Calculated properties

With GGA-PBEsol, we obtain for ScCu3 (space group P63/mmc) an electronic density of states near the Fermi level (within about 0.2 eV) of 0.558 states/eV per atom. With GGA-PBEsol, we obtain for Ga₃InP₂Sb₂ (space group P3m1, no. 156) (biaxially strained by -1.5% in the (0001) plane) an average volume per atom of 25.0 Å3/atom. Calculations on AgBa2TlI6 (space group R3) with TASK yield a calculated electronic band gap of 4.01 eV. As measured, BaF2 (Fm-3m) has a refractive index of 1.5 (rounded value). Calculations on BaF2 (space group P-62m) with HSE06+BSE yield a refractive index at λ = 589 nm from the Bethe–Salpeter equation of 1.668. Calculations on AlInNi₈Sc₂ (space group Immm, no. 71) with r²SCAN yield an average volume per atom of 13.7 Å3/atom. With r²SCAN, we obtain for Ca4Mn4Sn3Ge (space group I4mm) (remark: not the ground state; doubtful) an average volume per atom of 24.7 Å3/atom. With r²SCAN, we obtain for CaIr₂Zr₂ (space group I4/mmm, no. 139) (+3% biaxial strain parallel to (001), zero out-of-plane strain) a lowest ω_opt(Γ) (< 0 if imaginary) of 91.47 cm⁻¹. Calculations on Mg2Rh2Ge (space group C2/m) with HSE12s yield an average volume per atom of 16.6 Å3/atom.